Simulation summary

We ran LAK with a full core hole on r2SCAN geometries on an O atom (neighbours Ga at 1.84 Å (which has 4 O), In at 2.12 Å (5 O), In at 2.21 Å (6 O); 2.47 Å from the defect) at an O vacancy (charge 0; the missing O was bonded to 2 In and 2 Ga; nearest metals Ga at 1.7 Å, Ga at 1.8 Å, In at 2.0 Å, In at 2.4 Å and In at 3.5 Å) in amorphous oxide with a metal composition of In:Ga:Zn = 3:2:1 (remark: such values missed their lab check; a learned potential made the glass; includes a lasting rearrangement of the glass) and found that its ΔE_onset (O K-edge XAS, relative to the same atom without the defect) is -0.28 eV and its defect-induced shift of the same atom's O K-edge absorption centroid is -0.32 eV.